First-principles data

Formula, System, Method, Remark, ⁷¹Ga quadrupole coupling constant (C_Q) [MHz]
non-crystalline InGaZnO4 formed by cooling at 3 kelvin per picosecond, "Ga atom (bonded to 5 O; 3.58 Å from the defect) at an O vacancy (charge 0; the missing O was bonded to 3 In; nearest metals In at 1.7 Å, In at 2.1 Å, In at 2.4 Å, Ga at 2.9 Å and Ga at 3.5 Å)", LAK on r2SCAN geometries, "such values missed their lab check; a learned potential made the glass; the sign means little, as η is near 1", -7.3